Simulation summary

ZnLuAlS4 in I-4 / PET-OMAD-S+D3(BJ) (machine-learned potential) (remark: without LO-TO splitting) / highest phonon wavenumber at q = 0 (without LO–TO splitting): 476 1/cm
MnCuZn6 in P4/mmm, +3% biaxial strain in the (001) plane / PET-OMat-S (machine-learned potential) / elastic strain energy: 5.667 meV per atom / average of the two in-plane principal stresses (tension taken as positive): 1.726 GPa
triclinic Zr4ZnCdS in P-1 / r2SCAN meta-GGA / E_f: -0.6 eV/atom
rhombohedral FeMn2TiO6 in R3 / r2SCAN meta-GGA / average DOS within approximately ±0.2 eV of the Fermi level: 0.381 states/eV per atom / DOS spin polarization near EF: -99.80 % / highest spin magnetic moment among all atomic sites: 4.191 μB
pyrite-type GeN2 in Pa-3, +1% biaxial strain in the (001) plane / HSE06 hybrid DFT / calculated minimum direct energy gap: 4.184 eV
V2Ni12Si7 in P-3 / MACE-MPA-0 (machine-learned potential) / wavenumber of the lowest-lying optical phonon at the Brillouin zone centre (negative if imaginary): -110.8 1/cm
tetragonal PtPd3Ni4 in I4/mmm, +3% biaxial strain in the (001) plane, other dimensions held / r2SCAN meta-GGA / magnetic moment per atom: 0.6 Bohr magnetons per atom
Mo2Al3 in I4/mmm / r2SCAN meta-GGA / average DOS within approximately ±0.2 eV of the Fermi level: 0.467 states/eV per atom